Simulation summary

tetragonal TlAgTe₂ (space group I4̄2d) by r2SCAN+rVV10 -> net moment 0.0 μB/atom